{"compound": "monoclinic ZrSnSi2O8", "space_group": "Pm", "method": "MACE-MPA-0 (machine-learned potential)", "remark": "without LO-TO splitting", "top zone-centre optical mode [cm^-1]": 850}